DFT results

Task: estimate the r2SCAN shifted to the HSE06 gap result for PbCuP₂O₇ (P2₁/c).
Answer: static refractive index n(0) 1.78, optical dielectric constant 3.16, index of refraction at 589 nm 1.80, static electronic birefringence 0.051, birefringence value (Δn) at λ = 589 nm 0.061 and Abbe value 41

Task: estimate the DFT-r2SCAN result for Ta₃Ga₂ (P4/mbm) (remark: metallic, and in good metals electrons carry most of the heat).
Answer: electronic thermal conductivity from the Wiedemann–Franz law at 300 K 42 W/m-K, K/μ 1.68, longitudinal speed of sound 5.11 km s⁻¹, shear-wave speed cs 2.95 km s⁻¹, average sound velocity 3.27 km s⁻¹, characteristic Debye temperature Θ 383 K and theoretical minimum κL 0.95 W/m-K

Q: What does r2SCAN+rVV10 give for KRe₄O₈F₁₃ (C2)?
A: The enthalpy of formation is -2.27 eV/atom.

Task: estimate the DFT-r2SCAN result for SrYMnSe₄ (P2₁/m).
Answer: asymptotic Curie temperature -303 K

Q: What does DFT-r2SCAN give for YGa₃ (P6₃/mmc)?
A: The 4d-projected electron count per Y site in the occupied bands is 2.3, the Y 4d-band center vs. EF (occupied states) is -2.50 eV, the 4s-projected electron count per Ga site in the occupied bands is 1.1, the Ga 4s-band center vs. EF (occupied states) is -6.21 eV, the 4p-projected electron count per Ga site in the occupied bands is 2.0 and the Ga 4p-band center vs. EF (occupied states) is -3.54 eV.

Task: estimate the DFT-r2SCAN result for Pt2AuAl (P4/mmm).
Answer: 5d-projected electron count per Pt site in the occupied bands 9.1, Pt 5d-band center vs. EF (occupied states) -3.37 eV, 5d-projected electron count per Au site in the occupied bands 9.6, Au 5d-band center vs. EF (occupied states) -5.10 eV, 3p-projected electron count per Al site in the occupied bands 2.1 and Al 3p-band center vs. EF (occupied states) -5.12 eV

Task: estimate the r2SCAN+rVV10 result for CaZn(TeO₃)₂ (C2/c).
Answer: 3d-projected electron count per Zn site in the occupied bands 9.9, centre of gravity of the occupied Zn 3d states with respect to the top of the valence band -4.50 eV, 5s-projected electron count per Te site in the occupied bands 1.3, centre of gravity of the occupied Te 5s states with respect to the top of the valence band -7.98 eV, 5p-projected electron count per Te site in the occupied bands 2.0 and centre of gravity of the occupied Te 5p states with respect to the top of the valence band -4.13 eV

Q: What does r2SCAN+U give for Ni₂FeSbO₆ (R3)?
A: The Sb–O nearest-neighbor distance is 1.96 Å, the Fe–O nearest-neighbor distance is 1.97 Å and the Ni–O nearest-neighbor distance is 2.03 Å.

Task: estimate the DFT-r2SCAN result for Ca₂ZnP (Amm2).
Answer: ε″ (interband, 0.5 eV) 2.6, ε″ (interband, 0.75 eV) 2.2, ε″ (interband, 1 eV) 2.6, ε″ (interband, 1.25 eV) 3.7, ε″ (interband, 1.5 eV) 4.4 and ε″ (interband, 2 eV) 9.2

Task: estimate the DFT-r2SCAN result for HfNbMo (I4mm).
Answer: mean Bader atomic volume of hafnium 16.4 Å³, mean Bader atomic volume of niobium 18.1 Å³ and mean Bader atomic volume of molybdenum 20.5 Å³

Task: estimate the r2SCAN+rVV10 shifted to the HSE06 gap result for K₂SnCl₄F₂ (C2/m).
Answer: direct absorption edge (α = 1 μm⁻¹) 5.35 eV, computed energy difference ΔE (absorption onset minus band gap) 0.66 eV, direct absorption edge (α = 10 μm⁻¹) 5.76 eV, absorption coefficient at 589 nm from direct transitions 0.00 per μm and ideal PCE at 0.5 μm absorber thickness (direct transitions only) 0.0 %

Task: estimate the DFT-r2SCAN result for V₆Mn₅Ni (Immm).
Answer: 3d-projected electron count per V site in the occupied bands 3.9, V 3d-band center vs. EF (occupied states) -2.05 eV, 3d-projected electron count per Mn site in the occupied bands 5.8, Mn 3d-band center vs. EF (occupied states) -2.53 eV, 3d-projected electron count per Ni site in the occupied bands 8.7 and Ni 3d-band center vs. EF (occupied states) -2.65 eV

Q: What does DFT-r2SCAN give for SrAu4GaAl8 (P4mm)?
A: The 5d-projected electron count per Au site in the occupied bands is 9.5, the Au 5d-band center vs. EF (occupied states) is -6.07 eV, the 4s-projected electron count per Ga site in the occupied bands is 1.2, the Ga 4s-band center vs. EF (occupied states) is -6.50 eV, the 4p-projected electron count per Ga site in the occupied bands is 2.8 and the Ga 4p-band center vs. EF (occupied states) is -2.51 eV.

Task: estimate the DFT-r2SCAN result for La₄Cu₆MnS₁₀ (P-1).
Answer: second-order elastic constant C44 45.0 GPa, second-order elastic constant C55 35.1 GPa, second-order elastic constant C66 45.9 GPa, second-order elastic constant C14 0.7 GPa, second-order elastic constant C15 2.6 GPa and second-order elastic constant C16 -2.1 GPa

Task: estimate the DFT-r2SCAN result for Y₆BiAs₂S₃ (C2/m).
Answer: ε″ (interband, 0.5 eV) 47, ε″ (interband, 0.75 eV) 11, ε″ (interband, 1 eV) 5.5, ε″ (interband, 1.25 eV) 3.3, ε″ (interband, 1.5 eV) 2.6 and ε″ (interband, 2 eV) 3.9

Task: estimate the DFT-r2SCAN result for Y2Si2O7 (P21/m).
Answer: mean Bader atomic volume of yttrium 12.7 Å³, mean Bader atomic volume of silicon 2.8 Å³ and mean Bader atomic volume of oxygen 16.1 Å³

Task: estimate the DFT-HSE06 result for BeZnGe2As4 (I-4).
Answer: computed energy gap 1.30 eV

Task: estimate the DFT-r2SCAN result for La₂Rh₄Sn₃As (P-4m2) (remark: metallic, and in good metals electrons carry most of the heat).
Answer: K/μ 3.49, longitudinal speed of sound 4.39 km s⁻¹, shear-wave speed cs 2.00 km s⁻¹, average sound velocity 2.25 km s⁻¹, characteristic Debye temperature Θ 242 K and theoretical minimum κL 0.61 W/m-K

Task: estimate the DFT-r2SCAN result for Er5Pt2Bi (I4/mcm).
Answer: Er–Pt nearest-neighbor distance 2.90 Å and Er–Bi nearest-neighbor distance 3.30 Å

Q: What does DFT-r2SCAN give for Mg8NiAu2 (C2/m)?
A: The 400–700 nm absorption cross section per volume of a sphere in water in the small-particle limit is 14 μm²/μm³ and the 700–1350 nm absorption cross section per volume of a sphere in water in the small-particle limit is 3.8 μm²/μm³.

Q: What does r2SCAN+rVV10 give for C8H8O3 (Cc)?
A: The average electron effective mass is 4.60 mₑ.

Q: What does r2SCAN+rVV10 shifted to the HSE06 gap give for Ca₂EuBi₂ (P-3m1)?
A: The static refractive index n(0) is 2.90, the optical dielectric constant is 8.39, the index of refraction at 589 nm is 2.91, the static electronic birefringence is 0.009, the birefringence value (Δn) at λ = 589 nm is 0.330 and the direct absorption edge (α = 1 μm⁻¹) is 1.30 eV.

Task: estimate the DFT-r2SCAN result for polonium tetrafluoride (I4₁/amd).
Answer: energy above the hull (EAH) 51 meV atom⁻¹, energy of cohesion 3.43 eV/atom, crystal density 6.65 g cm⁻³ and formation energy per atom including spin-orbit coupling -2.122 eV/atom

Task: estimate the DFT-HSE06 result for cesium monosilicide (P-43n).
Answer: computed smallest valence-to-conduction band separation at the same k-point 2.13 eV and bandgap calculated with spin–orbit coupling (SOC) 2.13 eV

Q: What does r2SCAN shifted to the HSE06 gap give for LiPdGeO₄ (Imma)?
A: The computed energy difference ΔE (absorption onset minus band gap) is 0.34 eV, the direct absorption edge (α = 10 μm⁻¹) is 2.50 eV, the absorption coefficient at 589 nm from direct transitions is 0.00 per μm and the ideal PCE at 0.5 μm absorber thickness (direct transitions only) is 13.7 %.

Task: estimate the DFT-r2SCAN result for Dy₄Ni₁₃C₄ (Cmmm).
Answer: ε1 at 633 nm -1.2 and imaginary permittivity ε″ at 633 nm 20

Q: What does DFT-r2SCAN give for ordered Ba₀.₅Ca₀.₅In₀.₅Ga₀.₅ (F-43m)?
A: The ε″ (interband, 3 eV) is 5.0 and the ε″ (interband, 5 eV) is 4.1.

Q: What does DFT-r2SCAN give for La₄CoAl (F-43m)?
A: The mean Bader charge on lanthanum atoms is 0.67 e, the mean Bader charge on cobalt atoms is -1.59 e and the mean Bader charge on aluminum atoms is -1.06 e.

Task: estimate the DFT-r2SCAN result for MgAu₅ (C2/m).
Answer: unscreened free-carrier plasma energy ħω_p 7.56 eV, smallest principal value of unscreened ħω_p 7.39 eV, localized surface plasmon resonance quality factor −ε1/ε2 at 633 nm 2.5, absorptance averaged over the solar spectrum in the opaque limit 23 %, daylight transmittance of a 10 nm film 50 % and hyperbolic window width 0.00 eV

Q: What does DFT-r2SCAN give for TaNb₄W₄ (I4/mmm)?
A: The absolute value of the nuclear quadrupole coupling constant of niobium is 8.60 MHz, the frequency of the uppermost Nb NQR line is 1.43 MHz, the W-site Vzz is 6.61 ×10²¹ V/m² and the asymmetry parameter of the electric field gradient at W is 0.70.

Task: estimate the DFT-r2SCAN result for Sc₃Ir₇B₂ (Cmmm).
Answer: bandgap calculated with spin–orbit coupling (SOC) 0.00 eV

Task: estimate the r2SCAN+rVV10 result for CaSe₂ (C2/c).
Answer: enthalpy of formation -1.46 eV/atom